Within r2SCAN ΔSCF on r2SCAN+rVV10 geometries, a Br atom (bonded to H, and to Hf of the surface) of intact adsorbed HBr on pristine (1̄11) facet of m-HfO₂ (at a coverage of 0.76/nm²) (remark: not checked against measurements; at best metastable, as a reacted form is lower) is found to have a Br 3d5/2 core-electron binding energy shift (ΔCEBE) relative to Br bound to H in an isolated HBr molecule of -0.47 eV, an initial-state contribution to the Br 3d5/2 core-level shift relative to Br bonded to H in gas-phase HBr of 1.07 eV and a screening term in ΔEB(Br 3d5/2) relative to H-bound Br in HBr(g) of -1.54 eV.
A Br atom (bonded to H, and to Al of the surface; donating an H bond to F) of intact adsorbed HBr on amorphous Al₂O₃ with a surface fluorine density of 7.2 nm⁻² (at a coverage of 0.90/nm²) was studied in HSE06 ΔSCF on r2SCAN+rVV10 geometries (remark: not checked against measurements; one small patch, and a learned potential made the glass; the surface is metastable, as it has a lower form; a bond of the surface opens), where its Br 3d5/2 core-electron binding energy shift (ΔCEBE) relative to Br bound to H in an isolated HBr molecule equals -0.25 eV.